harmonic transition-state theory on optB88-vdW//rev-vdW-DF2 run on reaction Ir(MeCp)(chd)* → Ir(cyclo[C(CH2)CHCHCHCH])(chd)* + H* on Ir(111) precovered with 1.2 (MeCp) per nm², 1.61 nm² cell, chd: 1,3-cyclohexadiene (remark: the same calculation in rev-vdW-DF2 missed its lab check on clean surfaces' barriers; any barrier to entering the layer is left out; may be too fast, as any rise to the separated fragments isn't counted) finished: log10 of the reactive sticking coefficient at 300 °C, neglecting site blocking by the layer = -2.5
PBE0-D3(BJ)//ωB97X-D3(BJ) run on the gas-phase dissociation Fe(allyl) → Fe + allyl (remark: not checked against measurements; a ground state's spin is unsure) finished: D_0 = 1.44 eV
RPBE//rev-vdW-DF2 run on reaction cyclo[C(CH2CH3)(SiCl)CHCHCHCH]* → (EtCp)* + SiCl* on Ni/Si-terminated NiSi(010) (axes b < a < c) finished: transition-state energy relative to the adsorbed reactant = 0.75 eV
DFT-LDA run on rutile polymorph of TiO2, (111) film strained 50% of the way to the lattice of WO2, space group C2/c, the ideal rutile cell's axes a ≤ b, single domain at 0 K and fixed strain (remark: the same calculation in r2SCAN+rVV10 missed its lab check; undoped rutile TiO2 comes out much too soft) finished: average static dielectric constant = 146, out-of-plane static κ = 162, static k-value in the a direction = 96.6, static κ along the b axis = 96.6, total (ionic + electronic) dielectric constant in the c direction = 243
optB88-vdW//rev-vdW-DF2 run on CH3CHNCH3 adsorbed on Ru(10-11) (remark: the same calculation in rev-vdW-DF2 missed its lab check on binding energies) finished: Gibbs adsorption energy within the harmonic approximation at 200 °C and 10 Pa = -0.78 eV, Gibbs adsorption energy within the harmonic approximation at 300 °C and 10 Pa = -0.49 eV, Gibbs adsorption energy within the harmonic approximation at 400 °C and 10 Pa = -0.20 eV
PBEsol on HSE06 geometries run on monoclinic IGZO [P2/m], Zn_Ga-N_O, Ga and Zn ordered in rows, charge +3, spin 1/2, on the O site with 1 Ga and 3 In at a mean 2.15 Å, about C1 symmetry finished: total spin population on the Ga atoms = 0.00 electrons, total spin population on the In atoms = 0.03 electrons, total spin population on the N atoms = 0.56 electrons, total spin population on the O atoms = 0.39 electrons, total spin population on the Zn atoms = 0.03 electrons
RPBE//rev-vdW-DF2 run on δ-Ni2Si(100) (axes b < a < c), Ni-terminated: cyclo[CH(SiI)CHCHCHCH]* → cyclo[CH(Si)CHCHCHCH]* + I* (remark: not checked against measurements) finished: reaction energy at infinite separation of the adsorbed species = -0.91 eV
RPBE//r2SCAN+rVV10 run on chlorine-passivated silicon (001) 2×1 surface at +1.5% strain parallel to the surface, reaction SiCl2(g) + Cl* → SiCl3* (insertion in a surface bond) at a surface Si atom, 2.44 nm² cell (remark: not checked against measurements) finished: barrier height referenced to the adsorbed state = 0.78 eV, TS energy vs. separated reactants = 0.94 eV, reverse activation energy = 1.33 eV, ΔE‡_overall, largest rise from any state to a subsequent one = 0.94 eV
rev-vdW-DF2//r2SCAN+rVV10 run on amorphous Si3N4 with 4.3 NH2 and 4.3 NH per nm², reaction Mo(CO)6 → MoC6O6(NH2)* (in which the surface's Si-N bond parts, with what it took from the surface in brackets) at a full inhibitor layer of CF3COOH (bound by CF3COOH + NH2* → C2O2F3* + NH3; 3.4 per nm²), 1.16 nm² cell (remark: not checked against measurements; its edge-sharing tetrahedra may be unusually reactive; one patch of a glass that a learned potential made; the slab has a lower form) finished: apparent activation energy relative to the separated reactants = 1.88 eV, surface reaction barrier starting from the adsorbed state = 2.28 eV, increase in TS energy caused by the inhibitor, relative to the uninhibited surface, each at its best site = 0.84 eV, energy change of reaction from isolated reactants to adsorbed products = 0.14 eV
r2SCAN meta-GGA run on amorphous multicomponent oxide with In, Ga and Zn cations in a mole ratio of 4:1:1, Zn atom (bonded to 4 O; 3.74 Å from the defect) at an O vacancy (charge 0; the missing O was bonded to 2 In, 1 Ga and 1 Zn; nearest metals Ga at 1.3 Å, In at 2.0 Å, In at 2.4 Å, Zn at 2.5 Å and In at 3.5 Å) (remark: such values missed their lab check; a learned potential made the glass) finished: ⁶⁷Zn quadrupole coupling C_Q (eQV_zz/h) = 28.0 MHz, electric field gradient asymmetry parameter = 0.55
r2SCAN ΔSCF on HSE06 geometries run on amorphous HfO2/amorphous In3GaZn2O8 heterostructure, Ga atom (bonded to 4 O at 1.79 to 1.95 Å; 6.1 Å from the defect's centre; 1.1 Å into the amorphous In3GaZn2O8 from the interface) at an O vacancy with added H (charge +3; 0.3 Å into the amorphous HfO2 from the interface) in a stack (remark: atoms' shifts narrowly missed their lab check; one small model of the interface; includes a wider rearrangement of the stack; atoms move off their sites; the passivant doesn't stay bonded at the defect) finished: Ga 2p chemical shift relative to the same atom in the absence of the defect = 0.53 eV
r2SCAN on HSE06 geometries run on tetragonal hafnium silicate [I41/amd], Va_Si center, charge 0, spin 1, about C1 symmetry (remark: a lower, rearranged state exists; the state is in doubt) finished: total spin population on the Hf atoms = 0.02 electrons, total spin population on the O atoms = 1.98 electrons, total spin population on the Si atoms = 0.00 electrons
HSE06 hybrid DFT run on rhombohedral LAO [R-3c], Cu_Al center, in its lowest form at each charge (remark: rough, as the host's stress is far from linear; the supercell may bias an open shell's anisotropy; not checked against measurements) finished: change in defect formation energy at -1.5% volumetric strain under hydrostatic deformation, charge state 0 = 68 meV, change in defect formation energy at +1.5% volumetric strain under hydrostatic deformation, charge state 0 = -67 meV, formation enthalpy change of the defect in charge state 0 with +2% equibiaxial strain in the (001) plane = -178 meV, E_form(ε = -1%) − E_form(ε = 0), uniaxial σ ∥ [100], q = 0, lowest-energy orientation = 14 meV, E_form(ε = +1%) − E_form(ε = 0), uniaxial σ ∥ [100], q = 0, lowest-energy orientation = -24 meV
r2SCAN with HSE06 band edges run on rhombohedral yttrium oxyfluoride, As_Y center, with the pure elements as reservoirs (remark: not checked against measurements) finished: formation energy ΔEf with the Fermi level at the center of the bandgap = 7.89 eV, ground-state defect charge for EF − EV = Eg/2 = 0.00 e
r2SCAN meta-GGA run on Ca-Si co-doped wurtzite GaN with 4.17% Ca and 4.17% Si on the cation sites, stress-free, one quasi-random Ga44Ca2Si2N48 cell, single domain (remark: not checked against measurements) finished: piezoelectric tensor component e33 = 0.75 C/m2, piezoelectric tensor component e31 = -0.40 C/m2, piezoelectric tensor component e15 = -0.30 C/m2, effective piezoelectric stress coefficient e31,f of a clamped film = -0.60 C/m2
PBEsol ΔSCF on r2SCAN+rVV10 geometries run on α-cristobalite SiO2(101) with 4.9 Q³ silanols/nm², N atom (in C9H24HfN3; bonded to 2 C and Hf; one of 3 alike) of the adsorbed product of the step O-H* + Hf(NEtMe)4 → O-Hf(NEtMe)3* + HNEtMe, coverage 0.61 per nm² (remark: its lab check passed, but had no case like this; the product may have lower forms) finished: binding energy Eb of the nitrogen 1s level with respect to the vacuum level of the surface without adsorbates (calibrated to one measured line) = 403.12 eV
DD-r2SCAN run on cubic indium(III) oxide, Os_In center, in its lowest form at each charge (remark: the supercell may bias an open shell's anisotropy; not checked against measurements) finished: minimum dE_f/dε over defect orientations for biaxial tensile strain in the (001) plane, q = +1, EF at the VBM = 36 meV/%, maximum dE_f/dε over defect orientations for biaxial tensile strain in the (001) plane, q = +1, EF at the VBM = 67 meV/%, rate of change of the formation energy with uniaxial-stress tensile strain along [110], q = +1, Fermi energy at the valence band edge, lowest value over orientations = 4 meV/%, strain coefficient of the formation energy (tension positive) for uniaxial loading along [110] with free lateral relaxation, most positive over orientations, charge +1, Fermi level at EV = 25 meV/%
GGA-PBEsol run on In_5 adsorbed on a 2D h-BN monolayer, unreacted with the surface (remark: the same calculation in r2SCAN+rVV10 missed its lab check) finished: energy of the heaped or upright form less the flat-lying form = -0.01 eV
ωB97M-V//ωB97X-D3(BJ) run on electron-impact ion-pair formation from gas-phase PO2Cl giving POCl⁺ and O⁻ (remark: not checked against measurements) finished: 0 K thermochemical limit for the reaction = 14.35 eV
LC-ωPBE-D3(BJ)/SMD//B3LYP-D4 run on aqueous cleavage of the Si-O bond of Si(C(CH3)3)(OH)2-OSiH3 (a cluster model of a low-k film or a silane's monolayer) by OH⁻, 3 further explicit waters, etchant at 1 mol/L, associative path (remark: this method missed its lab check) finished: free energy of activation ΔG_act (25 °C, max. rise from reactants or any prior minimum) = 79.6 kJ mol⁻¹, log10 of the per-bond transition state theory rate in s⁻¹ at 25 °C in 1 M etchant = -1.1
r2SCAN+rVV10 run on polar orthorhombic (Pca21) ZrO2 with uncompensated vacancies on 1.56% of the O sites, (001) film at 0% biaxial strain, Zr32O63 cell (remark: not checked against measurements) finished: unit-cell parameter a = 5.270 Å, b = 5.061 Å, lattice constant c = 5.074 Å
RPBE run on F at the Σ13 (431) symmetric tilt grain boundary about [-111] in bcc Mo, one solute atom per 1.01 nm² (remark: only its sign in r2SCAN was checked against measurements) finished: effect of solute on work of separation, per solute atom, Rice-Wang (positive = cohesion-enhancing, negative = embrittling), ground-state solute site on either fracture surface = -3.73 eV
LAK run on oxygen vacancy in TaN(001)/a-HfO2/TaN(001) stack with 4.8 extra O atoms per nm², 8.1 Å from the electrode's outer plane at interface 2, in the amorphous HfO2, at a site bonded to 3 Hf, 8.0×10¹³ per cm² (remark: one site in one model; only metastable here; another charge is nearly as low) finished: defect charge state q at the Fermi level of the electrode = 0.00 e, electron transfer to the electrode from the defect (QTAIM/Bader), number of electrons = -0.05
r2SCAN+rVV10 run on Al0.25Ga0.75N(0001) surface with spectator H adatoms away from the reaction site, reaction Mg(C5H5)2(g) + NH2* → NH(MgC5H5)* + C5H6(g) (exchange with a surface group; the two bonds swap partners) at a surface Ga atom, H on three top atoms in four, a neighbouring Ga bears H, 1.04 nm² cell (remark: not checked against measurements; one random arrangement of the alloy; the surface rearranged as it relaxed) finished: net reaction energy including product desorption, from separated reactants to separated products = 0.21 eV, product-complex energy relative to the separated reactants (products adsorbed, not yet desorbed) = -0.30 eV, energy required to desorb the gaseous product = 0.52 eV